DFT results

VNb2HfO8 (space group Pmmm, #47) was studied in GGA-PBEsol, where its avg. distance from Nb to its 6 NNs equals 2.019 Å.